{"formula": "Mg4Rh2SnGe (magnesium rhodium tin germanide)", "sg": "P-6m2, #187", "xc": "PET-MAD-S 1.6 (machine-learned potential)", "ΔEf [eV/atom]": -0.46}
{"formula": "NaAlP2Se3S3", "sg": "P1", "xc": "vdW-DF2", "ΔEf [eV/atom]": -0.60}
{"formula": "IrB2 (iridium boride)", "sg": "Pmmn, #59", "xc": "hybrid DFT (HSE06)", "remark": "doubtful: it includes the strain energy of another functional's geometry", "ΔEf [eV/atom]": -0.15}
{"formula": "BaRh2In", "sg": "R-3m", "xc": "DFT (r2SCAN)", "ΔEf [eV/atom]": -0.40}